1. SnGeSi2O8 (Imm2, No. 44), (010) plane strained biaxially by -1%: PBEsol average volume per atom 9.2 Å3/atom